Calculations on the reaction CHOH* → CH* + OH* on Ru(10-11) with r2SCAN+rVV10//rev-vdW-DF2 (remark: the same calculation in rev-vdW-DF2 missed its lab check) yield an energy barrier for the surface reaction from the adsorbed initial state of 0.26 eV. With DFT-HSE06, we obtain for PbTa3S6 (P63/mcm) (crystal structure from r2SCAN) a ρ₀λ product along a (constant mean free path approximation) of 26.6 ×10⁻¹⁶ Ω m², a product of bulk resistivity and electron mean free path for current along c, with constant mean free path of 513 ×10⁻¹⁶ Ω m² and a ρλ product (constant mean free path, from the direction-averaged conductivity) of 38.9 ×10⁻¹⁶ Ω m². Calculations on MoO2(HBr)(NH) on Mo/N-terminated β-Mo2N(001) with rev-vdW-DF2 (remark: some starts fell apart, so it may be short-lived) yield a shortest molybdenum-molybdenum bond from adsorbate to surface of 2.65 Å, a d_min(N–Mo), adsorbate N to surface Mo of 2.03 Å, a d_min(O–Mo), adsorbate O to surface Mo of 2.01 Å, a Mo–Br bond distance in the adsorbate of 3.03 Å, a Br–H bond distance in the adsorbate of 1.49 Å and a Mo–N bond distance in the adsorbate of 1.93 Å. Calculations on gaseous InMe(nBu) (name: butyl(methyl)indium) with ωB97M-V//ωB97X-D3(BJ) yield an excess-electron orbital RMS radius (optimised anion) of 2.3 Å. With optB88-vdW//rev-vdW-DF2, we obtain for the reaction Co(iPr-dad)2(g) + 2/3 Si3H8(g) → CoSi2(s) + 8/3 CH3CCH(g) + 2 CH3CN(g) + C2H4(g) + 2 HCN(g) + 22/3 H2(g) (iPr-dad: 1,4-diisopropyl-1,4-diazabutadiene) (remark: this method missed its lab check, putting depositions too far uphill) a reaction energy (electronic) of 10.60 eV, a reaction free energy at 200 °C with each gas at 1 bar of -0.44 eV, a reaction free energy at 300 °C with each gas at 1 bar of -2.37 eV and a reaction free energy at 400 °C with each gas at 1 bar of -4.31 eV. Calculations on Ir(cyclo[CCHCHCHCH])(CO)2 adsorbed on Ir(111) with rev-vdW-DF2 (remark: this method missed its lab check) yield a reaction energy to form it from solid iridium and gaseous CH4, H2O and H2 of 6.94 eV. Calculations on the surface reaction CH3CHCHC_ads → CH2CHCHC_ads + H_ads on Al3Sc(111), Al/Sc termination with rev-vdW-DF2 yield a C-H separation at the saddle point for the dissociating bond of 1.68 Å, an abs(ν_imag) at the TS, rigid slab of 789 cm-1, a net atomic Bader charges summed over the adsorbate in the transition state of -2.37 e and a ZPVE correction to the forward barrier height of -0.15 eV. Calculations on the Ar + Ga system (two neutral atoms in free space) (lowest-energy spin-unrestricted solution found) with scalar-relativistic r2SCAN yield a Nα − Nβ at R = 3 Å of 1 and a Nα − Nβ at R = 3.25 Å of 1. Calculations on Sn at the B position (Sn_B) in c-boron nitride with DD-RSH-CAM (remark: a further charge may be stable; this method missed its lab check) yield a q_max (stable charge states) of 1 e and a lowest thermodynamically stable charge state of 0.00 e. Calculations on an O atom (bonded to 3 In; 3.88 Å from the defect) at an O vacancy (charge 0; the missing O was bonded to 4 In; nearest metals In at 1.8 Å, In at 2.2 Å, In at 2.3 Å, In at 2.4 Å and Ga at 3.6 Å) in amorphous In-Ga mixed oxide with a molar In-to-Ga ratio of 3:1 with DFT-r2SCAN (remark: such values missed their lab check; a learned potential made the glass; the sign means little, as η is near 1) yield a ¹⁷O quadrupole coupling C_Q (eQV_zz/h) of -3.73 MHz and a ηQ of 0.90. With PBEsol + Landauer transport, we obtain for the Σ51 (772)[1-10] symmetric tilt grain boundary in bcc Ta (remark: the same calculation in r2SCAN missed its lab check; may depend on the cell's size) an area-specific resistance of 0.750 fΩ m², a 1 − T̄ (T̄ = mean electron transmission probability) of 56.9 % and a Landauer conductance divided by cross-sectional area of 0.7588 ×10¹⁵ S/m². With ωB97M-V//ωB97X-D3(BJ), we obtain for the gas-phase dissociative electron attachment e⁻ + SnMeF3 → SnF3 + CH3⁻ (remark: not checked against measurements) an Eth (thermochemical, 0 K) of 3.00 eV. With RPBE//rev-vdW-DF2, we obtain for the reaction 1/4 NiSi(s) + SiHCl3(g) → 1/4 NiSi2(s) + 3/4 SiCl4(g) + 1/2 H2(g) (remark: not checked against measurements) a reaction energy (electronic) of 0.07 eV, a reaction free energy at 200 °C with each gas at 1 bar of 0.00 eV, a reaction free energy at 300 °C with each gas at 1 bar of -0.01 eV and a reaction free energy at 400 °C with each gas at 1 bar of -0.02 eV. Calculations on AlBr3 adsorbed on the hydroxylated α-Al2O3 (0001) surface (15.3 bridging OH nm⁻²) (molecular adsorption, coverage 0.73 nm⁻²) with rev-vdW-DF2//r2SCAN+rVV10 (remark: not checked against measurements; counts from the monomer, though the vapour can be largely dimers) yield an Ead (negative values indicate attraction to the surface) of -2.70 eV. With RPBE//r2SCAN+rVV10, we obtain for the etch step CF4(g) → CF3 (on 3 Mo) + F (on 3 Mo) (CF4 breaking its C-F bond) on bare Mo(110) (1.12 nm² cell) (remark: not checked against measurements) a barrier height measured from the adsorbed state of 1.27 eV, a transition-state energy relative to the separated reactants of 1.43 eV, a backward reaction barrier of 2.44 eV and an overall barrier height, max(Ej − Ei) for state j after state i of 1.43 eV. With LC-ωPBE-D3(BJ)/SMD//B3LYP-D4, we obtain for Ta–N bond breaking by acid (H3O⁺) hydrolysis at an oxidized tantalum nitride surface in water (cluster model: TaO(OH)2-NHTaO(OH)2) (3 additional explicit water molecules, 1 M etchant, hydrolysis) (remark: this method missed its lab check; includes the metal's uptake of water; the metal may hold too few waters; forms with a further bridge, which can be much lower, were left out) a complexation free energy at 25 °C (reactant complex minus separated reactants) of -108.0 kJ mol⁻¹, a Gibbs free energy of activation for Ta–N bond cleavage at 25 °C relative to the separated reactants of -61.8 kJ mol⁻¹ and a ΔG of the product complex vs. separated reactants (25 °C) of -121.8 kJ mol⁻¹. With LAK, we obtain for the oxygen vacancy in an orthorhombic Hf0.5Zr0.5O2 capacitor with TiN(111) electrodes and 5.6 additional oxygen atoms per nm² (sheet concentration of 6.3×10¹³ cm⁻² in orthorhombic-phase Hf0.5Zr0.5O2, 8.8 Å from the electrode's outer atomic plane at interface 2, site with bonds to 1 Hf and 2 Zr) (remark: one site in one model; the oxide holds a little charge at the Fermi level) a q at EF of the electrode of 0.00 e. With PBEsol ΔSCF on r2SCAN+rVV10 geometries, we obtain for a C atom (bonded to 3 H and C; one of 3 alike) of intact adsorbed AlEt3 on bare, unpassivated (100) TiN (surface coverage 0.86 nm⁻²) (remark: its lab check passed, but had no case like this; the hole is probably overscreened in this small cell) a BE(C 1s) relative to the Fermi edge with single-line experimental calibration of 285.53 eV. With r2SCAN+rVV10, we obtain for wurtzite GaN ((0001) film at +1% biaxial strain) a mean Bader net atomic charge on gallium of 1.67 e and a mean Bader net atomic charge on nitrogen of -1.67 e. Calculations on a Ga atom (bonded to 4 O; 3.84 Å from the defect) at interstitial H (charge +1; as a hydroxyl; nearest metals Zn at 2.5 Å, In at 2.5 Å, Zn at 2.7 Å, In at 2.8 Å and Ga at 3.5 Å) in a-In–Ga–Zn–O with cation ratio In:Ga:Zn = 3:1:2 with DFT-r2SCAN (remark: such values missed their lab check; a learned potential made the glass; includes a lasting rearrangement of the glass) yield a ⁷¹Ga quadrupole coupling constant (C_Q) of -18.5 MHz and a ηQ of 0.63. With HSE06 on r2SCAN geometries, we obtain for a Ga atom (bonded to 4 O; 3.39 Å from the defect) at interstitial H (charge -1; as a hydroxyl; nearest metals Ga at 2.6 Å, Zn at 2.6 Å, Zn at 2.7 Å, In at 3.0 Å and Ga at 3.2 Å) in amorphous InGaZnO4 (remark: such values missed their lab check; a learned potential made the glass; it may ionize in a larger cell; metals trap two of the electrons, and in HSE06 such forms are almost never as stable as charge +1; includes a lasting rearrangement of the glass) a ⁷¹Ga quadrupole coupling constant (C_Q) of 13.9 MHz. Calculations on a C atom (in C2H5O3Zn; bonded to 2 H, C and Zn) of the adsorbed product of the step O-ZnEt* + O3 → O-Zn(CH2CH2-OOOH)* (earlier: ZnEt2 binds at O-H and loses Et as C2H6) on hydroxyl-terminated wurtzite ZnO(0001) with bridging OH at a surface density of 5.6 nm⁻² (surface coverage 0.92 nm⁻²) with HSE06 ΔSCF on r2SCAN+rVV10 geometries (remark: not checked against measurements; the slab has an unscreened polarization field; the product may have lower forms) yield a core-level C 1s binding-energy shift (relative to C bonded to 2 H, C and Zn in gaseous ZnEt2) of -2.09 eV. With DFT-r2SCAN, we obtain for interstitially incorporated Rh in amorphous MoN (seeded in the largest open-volume sites and relaxed, site-averaged) (remark: a learned potential made the glass) a Bader charge of Rh at rest of -0.03 e, a QTAIM atomic volume of Rh at the equilibrium position of 15.5 Å^3, a magnetic moment on Rh at its relaxed site of 0.0 μB and a nearest-neighbour distance from Rh at its equilibrium position of 2.06 Å. With RPBE on r2SCAN geometries, we obtain for interstitial Cu in Ti2AlN (P63/mmc) (remark: not checked against measurements) a Cu defect formation energy (reference: elemental bulk Cu) of 1.18 eV. With DFT-r2SCAN, we obtain for Zn on La's site in hexagonal La2O3 (P-3m1) (remark: this charge state isn't settled) a QTAIM charge of the Zn atom with the defect in the +2 charge state of 1.30 e. With DFT-HSE06, we obtain for a carbon dangling bond back-bonded to three silicon atoms near the interface of SiO2 with the (11-20) face of 4H-SiC (d = 0.9 Å into 4H-SiC from interface 2) (remark: one site in one model; one charge is only metastable; this method failed its lab check) a trap energy ET − EV for the +1/0 transition, with EV of 4H-SiC of -0.11 eV. With ωB97M-V//r2SCAN+rVV10, we obtain for the ligand transfer F* + SiHCl(CH3)2 → Cl* + SiHF(CH3)2, which hands Cl to a top Si atom (originally bonded to 3 O and 1 F) on am-SiO2 with 4.1 F per nm² of surface (1.45 nm² surface cell) (remark: r2SCAN+rVV10 missed its lab check on barriers; one patch of a glass that a learned potential made) a barrier height measured from the adsorbed state of 1.82 eV, a transition-state energy relative to the separated reactants of 1.31 eV, an Ea,rev (from the adsorbed products) of 1.54 eV and an effective activation energy Ea,eff (largest uphill climb from any state to a later one, desorption included) of 1.82 eV. With rev-vdW-DF2, we obtain for CH3N(CH)CCH adsorbed on Al/Co-terminated CoAl(110) a Bader net charge Q_ads of -1.46 e, a Δφ on adsorption at 0.91 nm² per adsorbate of -1.26 eV and an upper end of the adsorbate's harmonic vibrational spectrum of 3053 cm-1. Calculations on the ZrB2(0001)/w-AlN(0001)/ZrB2(0001) junction in short circuit with B termination of both electrodes (8 cation planes in the film, lattice mismatch taken up by straining the AlB2-type ZrB2, sharp-interface monodomain model) with r2SCAN+rVV10 (remark: not checked against measurements) yield an out-of-plane polarization Pz of the film's central structure, evaluated at zero field with the nonpolar layered hexagonal phase as the reference of 138.4 μC/cm², an electric displacement at the centre of the film of 141.8 μC/cm², an out-of-plane strain at the film centre with respect to bulk constrained to the same in-plane lattice of 0.1 % and a bulk value of the average out-of-plane cation–anion polar shift of 0.59 Å. Calculations on an MFM capacitor at V = 0 (film: Pca21 HfO2 (001), both electrodes: WN (0001) with W termination) (8 cation layers thick, NiAs-type WN strained to match the film, abrupt interfaces, single domain, polarization referenced to cubic fluorite) with r2SCAN+rVV10 (remark: not checked against measurements; the electrode is strained by up to 6.7%) yield an E⊥ in the film (normal to the film plane, negative if opposing P) of 2.3 MV/cm. With rev-vdW-DF2, we obtain for an atomic F overlayer on CsCl-type RuSi(110) terminated by both Ru and Si (surface cell area 0.97 nm²) a work function at a coverage of 1.0 per nm² of 5.47 eV, an adsorbate Bader charge, averaged over the adlayer, at 1.0 adsorbates/nm² of -0.87 e, a work function at a coverage of 4.1 per nm² of 6.26 eV, an adsorbate Bader charge, averaged over the adlayer, at 4.1 adsorbates/nm² of -0.85 e, a work function at a coverage of 6.2 per nm² of 6.66 eV and an adsorbate Bader charge, averaged over the adlayer, at 6.2 adsorbates/nm² of -0.84 e. Calculations on Nb7As4 (C2/m) (r2SCAN-relaxed structure, b < c < a) with DFT-PBEsol yield a ρλ product (constant mean free path, from the direction-averaged conductivity) of 22.3 ×10⁻¹⁶ Ω m².